Simulation summary

formula & space group & system & theory & remark & surface energy [J/m²] \\
\hline
W2TiO6 (110) & Pbcn & - & r2SCAN & - & 1.05 \\
Hf3Ir2CuInSb2 & Imm2 & (132) surface & r2SCAN & may be polar & 1.82 \\
SnLaGe (111) & Cmcm & - & r2SCAN & - & 0.60 \\
Re3ScN6 (10-12) & P6322 & - & r2SCAN & - & 2.16 \\